single Pt adatom on a free-standing pristine 1H-TaS2 monolayer by r²SCAN+rVV10 on rev-vdW-DF2 geometries (remark: not checked against measurements; noisy, as this method makes the sheet falsely magnetic) → barrier to cross the sheet from its landing position 2.45 eV, energy barrier for passing through the monolayer from its lowest-energy site 2.66 eV
RuO(tmm) adsorbed on Ru(10-11), tmm: trimethylenemethane by RPBE//rev-vdW-DF2 (remark: the same calculation in rev-vdW-DF2 missed its lab check) → energy of formation from Ru(s), CH4(g), H2O(g) and H2(g) 4.33 eV
Br2 adsorbed on Si(100)-(2×1), with one H on each dimer atom, coverage 0.85 per nm², intact by rev-vdW-DF2//r²SCAN+rVV10 (remark: not checked against measurements; at best metastable, as a reacted form is lower in r2SCAN+rVV10) → adsorption energy E_ads (negative = exothermic) -0.39 eV
bare monoclinic HfO2(-111), surface O atom (bonded to 2 Hf, and to Ga of the adsorbate; level with the adsorbate-free surface's top heavy atom) beside intact adsorbed GaEt3, coverage 0.76 per nm² by r²SCAN on r²SCAN+rVV10 geometries → ground-state partial charge on O from Bader analysis -1.28 e, q_Bader(O) with the core hole (hole charge included) -0.78 e
amorphous SiO2 with 1.4 free OH groups per nm², one impact of a neutral 25 eV H atom, incident along the normal, aimed at a point 0.1 Å from the highest Si atom, on a line that passes 1.28 Å from O at the top and 1.96 Å from H 0.1 Å above the top, slab at 0 K, at the moment of the greatest force on the projectile by r²SCAN+rVV10 on r²SCAN geometries (remark: not checked against measurements; the pseudopotentials make the closest collision's repulsion too low; one trajectory, not a mean; a learned potential made the glass) → potential energy with respect to the substrate at rest and the projectile at infinite separation 23.67 eV
rearranged form of fluorinated β-Ga2O3(010), with terminal F and bridging F, after replacing 2.9 O per nm² by 2 F each, reaction O(surface) + 2 HF(g) → 2 F(surface) + H2O(g), 1.37 nm² slab cell by rev-vdW-DF2//r²SCAN+rVV10 (remark: not checked against measurements; a rebuilt layer, which a real surface needn't reach) → avg. reaction energy, zero to current coverage -0.87 eV, average reaction energy from 2.2 per nm² to this coverage -1.11 eV
amorphous In-Ga-Zn oxide (In:Ga:Zn = 3:1:1), O atom (bonded to 3 In; to 4 In without the defect; 2.44 Å from the defect) at an O vacancy holding one H (charge -1; as H on metal; the missing O was bonded to 3 In and 1 Ga; nearest metals Ga at 1.4 Å, In at 2.0 Å, In at 2.5 Å, In at 3.6 Å and Ga at 3.9 Å) by HSE06 on r²SCAN geometries (remark: such values missed their lab check; a learned potential made the glass; metals trap two of the electrons, and in HSE06 such forms are almost never as stable as charge +1) → nuclear quadrupole coupling constant C_Q of ¹⁷O 2.08 MHz
fluorine-on-oxygen substitutional defect in InGaZnO4 (amorphous, low density, 5.24 g/cm³), site: O, original coordination: 2 Zn (1.86, 1.89 Å) + 1 In (2.05 Å), Fermi level: CBM, reference states: ½F2 and ½O2 by DD-PBE0 (remark: a learned potential made the glass; not checked against measurements; one site in one model) → E_form, charge state +1 -0.40 eV
surface-fluorinated monoclinic HfO2(-111) (F coverage: 18.3 atoms/nm²), reaction HfBr2* + F* + HBr(g) → HfBr3* + HF(g) at a top Hf atom (originally bonded to already come out onto the surface, 6.3 Å from its site, and has 6 F), restructured surface, 1.31 nm² supercell by RPBE//r²SCAN+rVV10 (remark: not checked against measurements; the surface has many rebuilt forms, and lower ones may exist; the surface is metastable, as it has a lower form) → reaction energy of the ligand's uptake 0.38 eV
AlFI adsorbed on Al-terminated γ-TiAl(110) by rev-vdW-DF2 (remark: this method missed its lab check) → energy of formation from Al(s), HF(g), HI(g) and H2(g) -3.78 eV
Ge–H bond-breaking reaction of Ge(SiH3)2F–H, a cluster model for SiGe, with OH⁻(aq), explicit solvation by 3 further H2O, 1 mol dm⁻³ etchant, by an associative mechanism by ωB97M-V/SMD//B3LYP-D4 (remark: this method missed its lab check; ωB97M-V's barriers for Ge and SiGe are far above those from measured etch rates) → gas-phase electronic term ΔE‡_gas of the Gibbs energy of activation at 25 °C 102.3 kJ/mol, continuum solvation contribution to the Gibbs energy of activation at 25 °C 12.2 kJ/mol, ΔZPVE term in ΔG‡ (25 °C) -13.6 kJ/mol, finite-temperature enthalpy correction to the Gibbs free energy barrier (without ZPVE) at 25 °C -2.8 kJ/mol, entropic contribution (−TΔS‡) to the Gibbs free energy of activation at 25 °C 5.6 kJ/mol
electron ionization of gaseous CF3OO with neutral loss of CF3 to leave O2⁺ and 2 free electrons, parent molecule: trifluoromethylperoxyl radical by ωB97M-V//ωB97X-D3(BJ) (remark: not checked against measurements) → reaction threshold energy from thermochemistry at 0 K 13.96 eV